1. GaAlAu2SSe3 (P3m1): PET-OMat-S (machine-learned potential) (remark: doubtful: it includes the strain energy of another functional's geometry) formation energy per atom -0.20 eV/atom
2. Pd4EuSi4 (I4/m): PBE+U formation energy per atom -0.54 eV/atom